Computed values

tetragonal IrRu in P4/mmm, No. 123 was studied in LDA, where its energy of formation equals -0.03 eV/atom.